Computed values

| Formula | Symmetry | Case | Theory | Remark | Result |
|---|---|---|---|---|---|
| (11-20) ZrNiCuAl surface | P-6m2 | d<sub>slab</sub> = 10.3 Å | optPBE-vdW | doubtful: it includes the strain energy of another functional's geometry | specific surface energy 1.91 J m-2 |
| Sr<sub>2</sub>CuO<sub>2</sub>ClI | I4mm | - | GGA-PBEsol | - | volume 20.0 Å^3/atom |
| Te2SeO7 | Pmn21 | sheet, 1 layer | r2SCAN+D3(BJ) | - | average nearest-neighbour interatomic distance 1.778 Å; separation of the outermost nuclei along the surface normal 9.536 Å; lattice parameter a 4.758 Å; lattice constant b 8.439 Å |
| (11-20) InAl<sub>4</sub>N<sub>2</sub>P<sub>3</sub> surface | R3m | d<sub>slab</sub> = 5.5 Å | HSE06 hybrid DFT | - | specific surface energy 0.87 J m-2 |
| HgZnS2 | Pna21 | - | GGA-PBEsol | - | K<sub>0</sub> 69 GPa |
| palladium(II) selenite | - | neutral Pd<sub>Se</sub> defect in a sheet, 40-atom host supercell | HSE06 hybrid DFT | doubtful | ionization potential (IP) 6.18 eV |
| Y2C electride | R-3m | - | r2SCAN+SOC | - | Fermi-surface average of v<sub>F</sub> 2.288 10⁵ m/s |
| Cd<sub>2</sub>Zn<sub>4</sub>S<sub>3</sub>Te<sub>3</sub> | P3m1 | neutral V<sub>Te</sub> defect (site 3 of 3), 48-atom cell, chemical potentials of the pure elements | GGA-PBEsol | - | E<sub>form</sub> 3.11 eV |
| Sc<sub>4</sub>PdNi<sub>2</sub>Zn | R-3m | - | HSEsol | - | calculated band gap 0.00 eV |
| YZrGe | P4/nmm | - | r2SCAN meta-GGA | - | density of electronic states g(E) within roughly 0.2 eV on either side of the Fermi level 0.681 states/eV per atom |
| (0 1 0) BaBi<sub>2</sub>O<sub>6</sub> surface | Fddd | d<sub>slab</sub> = 6.1 Å | r2SCAN+rVV10 | - | ionization potential (IP) 6.42 eV |
| Ba<sub>2</sub>TiMnSe<sub>6</sub> | P-3m1 | - | HSE06 hybrid DFT | - | density of electronic states g(E) within roughly 0.4 eV on either side of the Fermi level 0.200 states/eV per atom; near-E<sub>F</sub> spin polarization 52.11 %; maximum local spin moment 3.530 μB |